Q: What does r²SCAN give for Rb₂AgRhH₆ (P3̄m1, trigonal)?
A: The lattice parameter a is 5.968 Å, the c-axis lattice parameter is 5.305 Å, the mass density is 3.935 g/cm3, the mean nearest-neighbor separation is 1.993 Å, the distance from hydrogen to the closest atom in its first coordination shell is 1.673 Å and the d_max from H to its first coordination shell is 1.673 Å.

Q: What does MACE-MPA-0+D3(BJ) (machine-learned potential) give for In₅P₃SO₂ (Pmm2, orthorhombic)?
A: The max. Γ phonon freq. (computed cell) is 471.1 1/cm.